Calculated properties

clean anatase TiO₂(101) surface, Si atom (bonded to 4 F, and to O of the surface) of intact adsorbed SiF4, coverage 0.86 × 10¹⁴ cm⁻²
functional: r2SCAN+rVV10
remark: at best metastable, as a reacted form is lower
distance from Si to its nearest bonded F neighbour: 1.57 Å
longest Si–F bond length: 1.72 Å
r(Si_ads–O_surf): 1.73 Å
vertical position with respect to the top non-H surface atom prior to adsorption: 1.4 Å